DFT results

4H-SiC(000-1)/Au interface by r²SCAN with HSE06 band edges (remark: this method failed its lab check) => n-type Schottky barrier 1.12 eV, p-type Schottky barrier 2.02 eV [experiment: Au on SiC (4H): Schottky barrier for electrons = 1.8 eV ((000-1) face, 300 K, n-type, C face, I-V), Schottky barrier for holes = 1.57 eV ((0001) face, p-type, I-V)]
Zr(0001) on ZrO2-ended BaZrO3(001) (cubic perovskite structure) by r²SCAN+rVV10 with HSE06 band edges => n-type Schottky barrier 0.66 eV
Mg in place of Ga at the interface of Pt(311) on GaN(10-10), 2.02×10¹⁴ per cm² by DFT (r2SCAN) (remark: an idealized interface; this method failed its lab check on Si and Ge) => electron Schottky barrier height 1.75 eV, p-type SBH 0.61 eV
P-6m2 WN(10-10) on Fd-3m MgIn2S4(100) by r²SCAN+rVV10 with HSE06 band edges (remark: this method failed a lab check: a barrier's change between two metals on one substrate) => n-type Schottky barrier 0.96 eV, p-type Schottky barrier 1.77 eV
Co(0001)/Al2SiO5(101) stack by r²SCAN+rVV10 with HSE06 band edges => n-type Schottky barrier 3.05 eV
BAs(001)/MnSi interface by r²SCAN with HSE06 band edges (remark: this method failed a lab check: a barrier's change between two contacts on one III–V crystal; this method failed a lab check: a barrier's change between two nitrides or other such compounds on Si or Ge) => n-type Schottky barrier 1.07 eV, p-type Schottky barrier 0.69 eV
4H-SiC(0001)/Y2In interface by r²SCAN with HSE06 band edges (remark: this method failed its lab check) => n-type Schottky barrier 0.40 eV, p-type Schottky barrier 2.74 eV
AlGaSb2(001)/ZrIr3 interface by r²SCAN with HSE06 band edges (remark: this method failed its lab check) => n-type Schottky barrier 0.41 eV, p-type Schottky barrier 0.44 eV